{"compound": "CsLiBe2I3BrCl2", "space_group": "P1, no. 1", "method": "r²SCAN, static, by perturbation theory", "static d for like polarisations in the best direction [pm/V]": 3.78, "powder's static d [pm/V]": 1.82}